Calculated properties

Cs2ZnSnTeSe3 in Cm | optB88-vdW (remark: doubtful) | electron band mass: 0.65 m_0
BaCaHf2O6 in Fm-3m, fixed BaSrHf2O6 cell | r2SCAN | electron band mass: 0.51 m_0
SiCl4 in I-43m, at 1.5 gigapascals | r²SCAN+D3(BJ) | electron band mass: 0.83 m_0
HfSn3S6Se2 in P3m1 | r²SCAN+D3(BJ) | electron band mass: 0.48 m_0